## VIr3 (Pm-3m), Nb substituting for V, 1 in 8
rev-vdW-DF2 results
remark: doubtful: it includes the strain energy of another functional's geometry
substitution energy: -0.44 eV

## rhombohedral Ni3Si4 (R-3m, no. 166), Sn_Si (6-fold site), 1-in-16 replacement
rev-vdW-DF2 results
remark: doubtful: it includes the strain energy of another functional's geometry
substitution energy: 0.31 eV

## hexagonal Ca2PtGe3 (P6/mmm, no. 191), Al_Ge, 1-in-12 replacement
PBEsol results
substitution energy: 0.41 eV

## trigonal Mg3RhPt2 (P-3m1, no. 164), Zn_Mg (next to 4 Pt and 4 Rh), 1-in-24 replacement
TM results
remark: doubtful: it includes the strain energy of another functional's geometry
substitution energy: 0.17 eV

## Ta2W3TiC6 (P4mm), Ge substituting for C (next to 4 Ta and 2 W), 1 in 24
r2SCAN results
substitution energy: 4.49 eV

## tetragonal YSc3Cu4 (P4/mmm, no. 123), Ta_Sc (site 3 of 3), 1-in-12 replacement
HSE06 results
substitution energy: 1.38 eV

## monoclinic YAsO (Cm, no. 8), F_O, 1-in-10 replacement
PBEsol results
substitution energy: -0.01 eV

## tetragonal Y2BiO2 (I4/mmm, no. 139), Er_Y, 1-in-10 replacement
PBEsol results
substitution energy: 0.51 eV

## half-Heusler TiPtGe (F-43m, no. 216), Nb_Ti, 1-in-8 replacement
PBEsol results
substitution energy: 1.61 eV

## cubic Ti2MoCo (Fm-3m, no. 225), Sc_Ti, 1-in-16 replacement
PET-OMat-S (machine-learned potential) results
substitution energy: 0.92 eV

## trigonal Pt5SSe4Te5 (P3m1, no. 156), Br_Se (site 4 of 4), 1-in-12 replacement
rVV10 results
substitution energy: -0.05 eV

## TiTa5Al2C4 (P3m1), Si substituting for Al (next to 6 Al and 6 Ta), 1 in 8
r2SCAN+rVV10 results
substitution energy: 0.41 eV

## corundum-type Ti2O3 (R-3c), Mg substituting for Ti, 1 in 16
r2SCAN results
remark: doubtful
substitution energy: -0.14 eV

## trigonal CdHgSSe (P3m1, no. 156), Te_S (next to 4 Cd), 1-in-9 replacement
LDA results
remark: doubtful: it includes the strain energy of another functional's geometry
substitution energy: 0.67 eV

## cubic HfV2O7 (Pa-3, no. 205), C_O (next to 2 V), 1-in-28 replacement
r2SCAN+D3(BJ)-ATM results
substitution energy: 7.58 eV

## cinnabar (HgS), Si_Hg, 1-in-12 replacement
LDA results
substitution energy: 0.65 eV